According to revPBE0, a neutral vacant oxygen site (VO) (site 3 of 4) in monoclinic ordered Sn₀.₂₅Ge₀.₇₅O₂ (P2/m) (48-atom supercell) has a calculated maximum bandgap in the neighbourhood of the Fermi energy of 2.793 eV and a calculated electronic gap between occupied and empty levels of 2.793 eV.